First-principles data

monoclinic AgSc(SeO4)2 in C2/m, No. 12 was studied in r²SCAN, where its net magnetization equals 0.00 μB per atom. Within vdW-DF-cx, trigonal Rb5AgRh4I18 in P3m1, No. 156 is found to have a net magnetization of 0.00 μB per atom.